First-principles data

Task: estimate the r²SCAN on r²SCAN+rVV10 geometries result for a C atom (in C4F6; bonded to 2 F and C, and to C of the surface) of reacted hexafluorobutadiene (turned into C5H3F6 (with CH3 from the slab, on Si)) on α-cristobalite SiO2(101) with 4.9 Si-CH3 per nm² (coverage 0.61 per nm²) (remark: other products may be lower).
Answer: Bader charge on C in the ground state 1.11 e, net Bader charge of the core-ionized carbon atom, core-hole charge included 0.18 e and gain in QTAIM electron population of the adsorbate due to the core hole (exaggerates the charge transfer) 0.62